Calculations on a free-standing (100) film of 6 cation layers cut from brookite (Pbca) TiO2 (indexed on a 9.2 × 5.4 × 5.1 Å cell, with 4 H2O taken up on each face per 28 Å² cell) with HSE06 on r2SCAN+rVV10 geometries (remark: not checked against measurements; these methods wrongly put other TiO2 phases below rutile) yield a formation energy from bulk rutile (P42/mnm) and free H₂O molecules at 0 K of -256.7 meV per cation and an E_bulk(parent crystal) − E_bulk(rutile, P42/mnm) of -41.7 meV per cation.